First-principles data

Compound, Space group, System, Functional, Result
zirconium titanate, I-4m2, -1.2% uniaxial strain along [110], PBEsol, ⟨ε_⊥⟩ 0.505 %
ZrHfSe4, I-4m2, +3% uniaxial strain along [001], PBEsol, unit-cell edge length a 5.262 Å; c-axis lattice parameter 11.25 Å; ρ 6.244 g/cc; mean nearest-neighbour distance 2.634 Å; minimum first-shell coordination distance d_min of Zr 2.637 Å; longest Zr–neighbour distance in the first coordination sphere 2.668 Å
Cs3NbO8, I-42m, -, PBEsol, elastic modulus C33 42.02 GPa; elastic modulus C44 8.30 GPa; Poisson's ratio (Hill) 0.327; aggregate compressional wave velocity V_P 3.156 km/s; aggregate shear-wave velocity V_S 1.599 km/s; Θ_D (elastic) 201.7 K
SnFe3Ge, R3m, -2.25% biaxial strain in the (0001) plane, PBE, computed band gap 0.0 eV
Ba2OBr2, Cmmm, -, RPBE, ΔE_f -2.4 eV/atom
cubic rubidium calcium bromide, -, -, r2SCAN, electron effective mass 0.38 m₀
RuCoSi2, P4/mmm, -, r2SCAN, N(E) within ~0.2 eV of E_F 0.404 states/eV per atom; Fermi-surface average of v_F 4.233 10⁵ m/s
phosphorus tribromide, P6_3, +0.5% biaxial strain in the (0001) plane, LDA, computed band gap 2.9 eV